C13H10N4Te5 (C2, no. 5), +1.5% (010) biaxial strain / HSE06+D3 / longest C–X distance (X = first-shell neighbor) 1.420 Å
Y2FeC2 (C2/m, no. 12), +1.5% (001) biaxial strain / DFT (PBEsol) / longest C–X distance (X = first-shell neighbor) 1.874 Å / strain perpendicular to the (001) plane -0.903 %
Nb8Sn3AuC4 (Imm2, no. 44), pressurized to 3 GPa / r2SCAN meta-GGA / longest C–X distance (X = first-shell neighbor) 2.201 Å / dilatation ΔV/V -1.633 %
C5FeSe5 (C2/c), +1% biaxial strain in the (100) plane / r2SCAN+rVV10 / longest C–X distance (X = first-shell neighbor) 1.787 Å
C2H10BN (P21/c), at 3 GPa / HSE06+D3 / longest C–X distance (X = first-shell neighbor) 1.087 Å / dilatation ΔV/V -16.24 %
C4H5F3O3 (P-1, no. 2), pressurized to 1.5 GPa / HSE06+D3 / longest C–X distance (X = first-shell neighbor) 1.537 Å / dilatation ΔV/V -8.137 %
C6H12Se2 (P-1, no. 2) / HSE06+D3 / longest C–X distance (X = first-shell neighbor) 1.491 Å
C8H6N2S6 (P21/c), at 2 GPa / HSE06+D3 / longest C–X distance (X = first-shell neighbor) 1.447 Å / dilatation ΔV/V -13.50 %
La2Ru2CPb2 (C2/m, no. 12), pressurized to 1 GPa / r2SCAN meta-GGA / longest C–X distance (X = first-shell neighbor) 1.855 Å / dilatation ΔV/V -1.248 %
C6H4N2Se (P2_1/c, no. 14) / r2SCAN+D3(BJ) / longest C–X distance (X = first-shell neighbor) 1.389 Å
AgNCO (P2_1/m, no. 11), pressurized to 1.5 GPa / r2SCAN+D3(BJ) / longest C–X distance (X = first-shell neighbor) 1.198 Å / dilatation ΔV/V -5.075 %
beta-tetrathiafulvalene (C6H4S4), pressurized to 1.5 GPa / r2SCAN+D3(BJ) / longest C–X distance (X = first-shell neighbor) 1.351 Å / dilatation ΔV/V -8.974 %
C14H14B2N2O12Pt (P-1), at 3 GPa / r2SCAN+D3(BJ) / longest C–X distance (X = first-shell neighbor) 1.574 Å / dilatation ΔV/V -11.52 %
Si2C3 (Imma), +1.6% biaxial strain in the (010) plane / r2SCAN+D3(BJ) / longest C–X distance (X = first-shell neighbor) 1.537 Å / strain perpendicular to the (010) plane -0.647 %
C2N4O4Te3 (C2/c), at 1.5 GPa / HSE06+D3 / longest C–X distance (X = first-shell neighbor) 1.431 Å / dilatation ΔV/V -11.73 %
C18H14O2Se2 (P-1, no. 2), +1.5% (010) biaxial strain / r2SCAN+D3(BJ) / longest C–X distance (X = first-shell neighbor) 1.418 Å / strain perpendicular to the (010) plane -0.434 %